First-principles data

DFT-r2SCAN predicts that K<sub>2</sub>O<sub>3</sub>Pb<sub>2</sub> [No. 166] has a net moment of 0.0 μB/atom.